Simulation summary

Calculations on La4Cu4As3P (space group Imm2) with r²SCAN yield a mean density of states in a window of roughly ±0.4 eV centred on E_F of 0.584 states/eV per atom and a mixing energy relative to LaCuP and LaCuAs in the P63/mmc structure of 2.369 meV atom⁻¹.
Calculations on WTi2VC4 (space group P-1) with HSE yield a mean density of states in a window of roughly ±0.4 eV centred on E_F of 0.299 states/eV per atom.